First-principles data

Q: What does HSE06@PBE give for LiTaO3 (lithium metatantalate) (Pnma, orthorhombic)?
A: The calculated band gap is 4.49 eV.
In experiments on LiTaO3 (R3c), the band gap is 4.7 eV.

Q: What does MACE-MPA-0 (machine-learned potential) give for WTaSb2 (P-6m2, hexagonal)?
A: The arithmetic mean of the Voigt and Reuss shear moduli is 53.97 GPa, the E_Hill is 145.7 GPa, the elastic stiffness constant C11 is 211.7 GPa, the elastic stiffness constant C12 is 103.4 GPa, the elastic stiffness constant C13 is 170.0 GPa and the elastic stiffness constant C33 is 215.4 GPa.

Task: estimate the PBEsol result for cubic perovskite barium zirconium oxide.
Answer: calculated band gap 3.13 eV
When BaZrO3 (Pm-3m) is measured, the band gap is 5.3 eV (cubic perovskite).

Q: What does PBEsol give for HfZr2TiO8 (I-42m) (+1.5% uniaxial strain along [110], other dimensions held)?
A: The reciprocal of the direction-averaged inverse hole effective mass is 1.633 m_e, the strain energy E_s is 1.842 meV atom⁻¹ and the uniaxial stress (tension positive) is 4.137 GPa.